Computed values

| Formula | System | Functional | Remark | ¹⁷O isotropic hyperfine coupling constant [MHz] | ¹⁷O axial hyperfine parameter b with A∥ = a + 2b [MHz] | eQV_zz/h at the ¹⁷O nucleus [MHz] | N↑ − N↓ in the atom's Voronoi cell [electrons] |
|---|---|---|---|---|---|---|---|
| alpha-quartz O2Si | Cu substitutional on Si, charge +1, spin 2, about C2 symmetry, nucleus: O with 2 Si at 1.61 to 1.62 Å, 4.01 Å from the atom with the most spin, mean of 2 alike | DD-PBE0 on HSE06 geometries | a lower, rearranged state exists | -0.20 | -1.43 | -5.30 | 0.027 |